Compound  Case  Theory  Remark  ¹¹⁵In hyperfine tensor average (Axx + Ayy + Azz)/3 [MHz]  ¹¹⁵In hyperfine coupling tensor principal component (smallest in magnitude) [MHz]  ¹¹⁵In HFCC (intermediate-magnitude principal component) [MHz]  Principal hyperfine parameter Aii of ¹¹⁵In (largest in magnitude) [MHz]
melt-quenched amorphous InGaZnO4 (quench rate 3 K/ps)  In atom (neighbours O at 2.10, 2.12, 2.17, 2.21 and 2.41 Å; nearest metal In at 3.18 Å; 2.02 Å from the defect) at an O vacancy (charge +1; the missing O was bonded to 2 In and 1 Zn; nearest metals Zn at 1.9 Å, In at 2.0 Å, In at 2.0 Å, Ga at 3.3 Å and Zn at 3.6 Å)  LAK on r2SCAN geometries  not checked against measurements; a learned potential made the glass; the isotropic part lacks core polarization; this form is never the stable one in HSE06  1179  1141  1142  1253
amorphous 1:4:1 indium-gallium-zinc oxide  In atom (neighbours O at 2.11, 2.20, 2.20, 2.23, 2.24 and 2.33 Å; nearest metal Ga at 3.26 Å; 4.68 Å from the defect) at an O vacancy (charge +1; the missing O was bonded to 1 In, 2 Ga and 1 Zn; nearest metals In at 2.1 Å, Ga at 2.4 Å, Zn at 2.6 Å, Ga at 2.8 Å and Zn at 3.2 Å)  HSE06 on r2SCAN geometries  not checked against measurements; a learned potential made the glass; this method's Ga and In couplings were 30 to 70% too small in two measured radicals; the isotropic part lacks core polarization; this form is never the stable one in HSE06  87.0  87.0  87.0  88.0
amorphous In-Ga-Zn oxide (In:Ga:Zn = 1:1:2)  In atom (neighbours O at 2.07, 2.16, 2.17, 2.26 and 2.26 Å; nearest metal Ga at 2.91 Å; 3.69 Å from the defect) at an O vacancy holding one H (charge 0; as H on metal; the missing O was bonded to 1 In and 2 Zn; nearest metals Zn at 1.8 Å, Zn at 2.2 Å, Zn at 2.8 Å, In at 3.0 Å and Zn at 3.3 Å)  LAK on r2SCAN geometries  not checked against measurements; a learned potential made the glass; it may ionize in a larger cell; the isotropic part lacks core polarization; this form is never the stable one in HSE06  928  891  893  1002
amorphous 2:1:1 indium-gallium-zinc oxide  In atom (neighbours O at 2.12, 2.12, 2.17 and 2.20 Å; nearest metal Zn at 3.08 Å; 1.89 Å from the defect) with the most spin in its sphere at an O vacancy (charge +1; the missing O was bonded to 1 In, 1 Ga and 1 Zn; nearest metals Ga at 1.7 Å, In at 1.9 Å, Zn at 2.0 Å, Ga at 3.2 Å and Zn at 3.5 Å)  DFT (r2SCAN)  not checked against measurements; a learned potential made the glass; this method's Ga and In couplings were 30 to 70% too small in two measured radicals; the isotropic part lacks core polarization; this form is never the stable one in HSE06  2075  2005  2011  2208